Computed values

NiCoGe₄ [Cmmm] | r2SCAN | lattice constant a 7.928 Å | lattice constant b 7.907 Å | lattice constant c 3.211 Å | density 6.734 g/cm³ | mean distance to the nearest neighbour 2.281 Å | mean distance from Ni to its 6 nearest neighbours 2.321 Å
BiMoN3 [Cmcm], -3% biaxial strain in the (001) plane | HSE06 | lattice constant a 3.399 Å | lattice constant b 13.05 Å | lattice constant c 6.239 Å | density 8.325 g/cm³ | mean distance to the nearest neighbour 1.909 Å | shortest distance from Mo to its first shell of neighbours 1.792 Å
CdZn₂SeTe₂ [P2] | HSE06 | lattice constant a 4.177 Å | lattice constant b 9.756 Å | lattice constant c 4.319 Å | density 6.156 g/cm³ | mean distance to the nearest neighbour 2.636 Å | β of the conventional cell 117.8 °
ScCo₃B₂ [P6/mmm] | r2SCAN | lattice constant a 4.880 Å | lattice constant c 2.916 Å | density 6.721 g/cm³ | mean distance to the nearest neighbour 2.159 Å | shortest distance from Co to its first shell of neighbours 2.027 Å | longest distance from Co to its first shell of neighbours 2.027 Å; vs experiment: a = 4.889 Å (298 K)